Simulation summary

SrNi3Cu9 (space group C2/m) / r2SCAN meta-GGA / ΔEf 0.0 eV/atom
Sc2Cu3Au (space group P4mm) / r2SCAN meta-GGA / imaginary dielectric function ε2 (interband only) at 0.5 eV 21 / imaginary dielectric function ε2 (interband only) at 0.75 eV 11 / imaginary dielectric function ε2 (interband only) at 1 eV 11 / imaginary dielectric function ε2 (interband only) at 1.25 eV 17 / imaginary dielectric function ε2 (interband only) at 1.5 eV 15 / imaginary dielectric function ε2 (interband only) at 2 eV 15